Calculated properties

formula & space group & case & theory & result \\
\hline
FeTa$_2$S$_6$ & No. 12 & - & SCAN+rVV10 & electronic DOS in a window of about ±0.2 eV centered on the Fermi energy 0.150 states/eV per atom; spin polarization near E$_F$ -23.77 %; maximum site-projected spin moment 2.362 μB \\
Y2Cu3Zn4Al & P-4m2 & neutral Al-on-Y antisite, 40-atom cell & HSE06 hybrid DFT & electronic DOS in a window of about ±0.4 eV centered on the Fermi energy 0.406 states/eV per atom \\
Mn$_4$OsGe & No. 65 & - & HSEsol & calculated energy gap 0.00 eV \\
CaAgZn$_4$ & No. 216 & Sc$_\text{Ca}$, on 1 of 4 sublattice sites & r2SCAN meta-GGA & electronic DOS in a window of about ±0.4 eV centered on the Fermi energy 0.396 states/eV per atom \\